Computed values

The etch step *MoO2F + *F → MoO2F2(g) (the Mo is an adatom, and takes F from the terrace) on Mo(110) with 8.0×10¹⁴ cm⁻² F adsorbed on the terrace (surface area of 1.12 nm² per cell) was studied in RPBE//r²SCAN+rVV10 (remark: not checked against measurements), where its reaction energy (to the separated products) equals 1.37 eV, its reaction energy (to the adsorbed products, before desorption) equals 0.50 eV, its desorption energy of the gaseous product equals 0.87 eV, its reaction energy (to the adsorbed product in its lowest form found) equals 0.10 eV and its desorption energy of the gaseous product (from its lowest adsorbed form found) equals 1.27 eV.